Computed values

LaMg2Zn3 (P6/mmm, #191) by PET-OMat-S (machine-learned potential) → bulk modulus 53 GPa